First-principles data

At the r2SCAN level, a (301)-oriented surface of tetragonal PtMnO4 (space group I4_1md, No. 109) (remark: may be polar) shows a γ_surf of 1.67 J/m².